Within transition-state theory on rev-vdW-DF2//r2SCAN+rVV10, the reaction N-H* + MoO2Cl2 → N-MoO2Cl* + HCl (first ligand exchange) on Si(100)-(2×1), with one NH2 and one H on each dimer, and every NH2 on the same side of the row (1.18 nm² cell) (remark: r2SCAN+rVV10 missed its lab check on barriers; the products lie above the transition state) is found to have a log10 of the rate of crossing the barrier in s⁻¹ (from the gas at 1 Torr, per free site, 300 °C) of 4.4, a log10 of the rate of crossing the barrier in s⁻¹ (from the gas at 1 Torr, per free site, 400 °C) of 3.6, a log10 of the rate constant of crossing the barrier in s⁻¹ (from the adsorbed state, 100 °C) of 7.5, a log10 of the rate constant of crossing the barrier in s⁻¹ (from the adsorbed state, 200 °C) of 8.5, a log10 of the rate constant of crossing the barrier in s⁻¹ (from the adsorbed state, 300 °C) of 9.1 and a log10 of the rate constant of crossing the barrier in s⁻¹ (from the adsorbed state, 400 °C) of 9.6.
The reaction O-H* + SiHCl3 → O-SiCl3* + H2 (first ligand exchange) on amorphous SiO2 with 4.1 OH per nm² (1.45 nm² cell) was studied in transition-state theory on HSE06-D3(BJ)//r2SCAN+rVV10 with a CCSD(T) cluster correction (remark: r2SCAN+rVV10 missed its lab check on barriers; one patch of a glass that a learned potential made), where its log10 of the rate of crossing the barrier in s⁻¹ (from the gas at 1 Torr, per free site, 100 °C) equals -9.6, its log10 of the rate of crossing the barrier in s⁻¹ (from the gas at 1 Torr, per free site, 200 °C) equals -7.5, its log10 of the rate of crossing the barrier in s⁻¹ (from the gas at 1 Torr, per free site, 300 °C) equals -6.1, its log10 of the rate of crossing the barrier in s⁻¹ (from the gas at 1 Torr, per free site, 400 °C) equals -5.1, its log10 of the rate constant of crossing the barrier in s⁻¹ (from the adsorbed state, 100 °C) equals -7.7 and its log10 of the rate constant of crossing the barrier in s⁻¹ (from the adsorbed state, 200 °C) equals -3.7.
Within transition-state theory on r2SCAN+rVV10, the reaction PH3(g) → PH2* + H* (dissociative adsorption) at the two atoms of one dimer (bare Si and bare Si) on clean Si(001)-2×1 with a single Ge atom immediately beneath the site (periodic surface cell, 2.36 nm²) (remark: this method missed its lab check on barriers) is found to have a log10 of the rate of crossing the barrier in s⁻¹ (from the gas at 1 Torr, per free site, 1000 °C) of 4.7, a log10 of the rate constant of crossing the barrier in s⁻¹ (from the adsorbed state, 400 °C) of 7.8, a log10 of the rate constant of crossing the barrier in s⁻¹ (from the adsorbed state, 600 °C) of 8.9, a log10 of the rate constant of crossing the barrier in s⁻¹ (from the adsorbed state, 800 °C) of 9.6 and a log10 of the rate constant of crossing the barrier in s⁻¹ (from the adsorbed state, 1000 °C) of 10.1.